Calculated properties

| formula | space group | system | theory | remark | result |
|---|---|---|---|---|---|
| w-aluminium nitride | - | K replacing Al, charge -1, spin 1/2, about Cs symmetry, nucleus: Al with 4 N at 1.87 to 1.90 Å, 4.48 Å from the atom with the most spin, mean of 2 alike | r2SCAN on HSE06 geometries | the sign means little, as η is near 1 | quadrupole coupling eQVzz/h of ²⁷Al -2.66 MHz |
| θ-aluminum(III) oxide | C2/m | Si replacing Al next to Mg replacing Al, charge -1, spin 1/2, on the Al site with 4 O at a mean 1.77 Å and the Al site with 6 O at a mean 1.93 Å, about C1 symmetry, nucleus: Al with 6 O at 1.86 to 2.00 Å, 3.27 Å from the atom with the most spin | DD-PBE0 on HSE06 geometries | this charge is never the stable one | quadrupole coupling eQVzz/h of ²⁷Al 2.86 MHz; net spin on the atom (in its Voronoi cell) 0.010 electrons |